Simulation summary

EtSH adsorbed on bare Si0.5Ge0.5(100), with buckled dimers (p(2×2)) (coverage 0.82 per nm², intact) was studied in r2SCAN+rVV10 (remark: one random arrangement of the alloy), where its shortest S(adsorbate)-Si(surface) bond length equals 2.31 angstrom and its largest Δr(S–H) upon adsorption equals 0.029 angstrom.